stibnite Sb2S3 (Pnma), sheet, 2 layers by HSE06@PBE → VBM depth below vacuum 5.83 eV
cadmium fluoride (P42/mnm), (110) surface plane, 7.2 Å film by PBEsol → VBM depth below vacuum 8.25 eV [lab value: CdF2 (Fm-3m): ionisation energy 11.7 eV (photoemission threshold, UPS)]
As2BaMnO8 (C2/m), (100) surface plane, 12.1 Å film by HSE06 (remark: not the ground state) → VBM depth below vacuum 7.61 eV
cadmium zinc sulfide CdZn2S3 (Imm2), (100) surface plane, 9.7 Å film by vdW-DF3-opt2 → VBM depth below vacuum 6.15 eV